DFT results

zinc-blende gallium(III) arsenide in F4̄3m, complex formed by an oxygen-on-arsenic substitution and hydrogen at an interstitial site (O_As–Hᵢ) by DFT-HSE06 → E(+2/0) - E_VBM 0.38 eV, E_CBM - E(+2/0) 0.96 eV
ZnGeₓSi₁₋ₓAs₂ (x = 0.357) in I4̄2d, disordered solid solution by DFT-HSE06 → bandgap to the lowest conduction state at the zone-edge wave vector (0.5, 0.5, 0) 1.70 eV, energy gap Eg from the VBM to the CB valley at k ≈ (0.07, 0, 1) 1.77 eV
monoclinic HfO2 in P21/c, C on O's site next to a vacancy of O by DFT-r2SCAN → metastable E(+5/+4) - E_VBM 1.46 eV, metastable E(+4/+3) - E_VBM 1.66 eV, metastable E(+3/+2) - E_VBM 1.97 eV, metastable E(+2/+1) - E_VBM 1.51 eV, metastable E(+1/0) - E_VBM 1.61 eV
AuInO2 in R-3m, (01-15) surface, ending in half a plane of Au over O, from the bulk band edges by DFT-HSE06 → conduction band minimum below the vacuum level 4.34 eV
monoclinic Rb₆InP₃S₁₄ in C2/c, chlorine-on-sulfur substitution (Cl_S), site 8f at 0.07 0.05 0.35 by r2SCAN+rVV10 with HSE06 band edges → E(+1/0) - E_VBM 1.59 eV, E_CBM - E(+1/0) 1.47 eV, E(0/−1) - E_VBM 1.72 eV, E_CBM - E(0/−1) 1.34 eV
orthorhombic Hg₂BeTe₃ in Cmc2₁, hole self-trapping by r2SCAN+rVV10 (remark: no self-trapped carrier was found) → polaron stabilization energy 0.00 eV
(210) orthorhombic potassium strontium phosphate surface in Pnma, outermost layer O, subsurface O, from the bulk band edges by DFT-HSE06 → conduction band minimum below the vacuum level 0.09 eV
farringtonite (tribasic magnesium phosphate), (011)-oriented surface, outermost layer O, subsurface Mg, O, P and O by DFT-r2SCAN → occupied surface-state energy referenced to the valence band top 1.07 eV, tensile surface stress τ averaged over in-plane directions 0.9 N/m
(110) monoclinic gadolinium niobate surface, outermost layer GdO, subsurface O, from the bulk band edges by DFT-HSE06 → conduction band minimum below the vacuum level 1.01 eV
(110) tetragonal Cr₅B₃ surface in I4/mcm, outermost layer half a plane of Cr, subsurface Cr₂B₂ and, on the other side, outermost layer half a plane of Cr, subsurface B by DFT-r2SCAN → average surface energy 3.94 J/m2, directionally averaged mean tensile surface stress f 3.3 N/m
(331) antifluorite magnesium silicide surface, outermost layer Mg, subsurface Si by DFT-r2SCAN → surface energy 0.85 J/m2
(100) B20 nickel monosilicide surface, outermost layer NiSi, subsurface NiSi by DFT-r2SCAN → Si surface-atom displacement along the outward normal, referenced to the slab center 0.02 Å, Ni surface-atom displacement along the outward normal, referenced to the slab center -0.23 Å
rhombohedral In₃Te₄ in R3̄m, Cu in dilute solid solution by r2SCAN+rVV10 (remark: it replaces In; with a chemical potential of -0.52 eV for the replaced atom) → ΔH_sol (elemental solute reference) 0.58 eV
HfSiO4 in I41/amd, Si vacancy by PBE0 (remark: v_Si(+2) can rearrange into a lower defect; the host may rearrange around v_Si(+2); v_Si can rearrange into a lower defect) → metastable E(+2/+1) - E_VBM 0.91 eV
ferroelectric LiTaO3 in R3c, interstitial As, in the growth that favours it most by r2SCAN with HSE06 band edges → formation energy ΔEf with the Fermi level at the center of the bandgap 1.41 eV
monoclinic Cu₅Si₂S₇ in Cc, interchange of one Cu atom and one Si atom, charge: 0 by DFT-r2SCAN → formation energy of a pair of neighbouring anti-site defects 1.37 eV